crystal & symmetry & system & experiment & functional & remark & electron affinity [eV] \\
\hline
Al3 As2 P1 & P3m1 & (11-20) surface plane, film 9.9 angstroms in thickness & - & rev-vdW-DF2 & - & 4.75 \\
yttrium oxide & R-3c & (0001) surface plane, film 5.1 angstroms in thickness & Y2O3 (Ia-3): electron affinity 1.84 eV & PBE & - & 1.32 \\
ordered Hf0.5Ti0.5O2 & P2_12_12 & (010) surface plane, film 7.6 angstroms in thickness & - & PBEsol & - & 3.85 \\
CdHgTe2 & R3m & (11-20) surface, 9.4 Å film & - & revTPSS & - & 4.05 \\
2H-SnS2 & P-3m1 & sheet, 1 layer & SnS2 (P-3m1): electron affinity 4.2 eV & LDA & - & 5.42 \\
Si2GeSn & R3m & (11-20) surface, 4.1 Å film, hydrogen-capped & - & PBE+D3 & - & 2.87 \\
3R-MoSSe & R3m & 2D form, thickness of 2 layers & - & HSE06 & doubtful & 3.46 \\
Bi3 Sb1 Te6 & Cm & 2D form, thickness of 2 layers & - & PBEsol+D3(BJ) & doubtful & 4.28 \\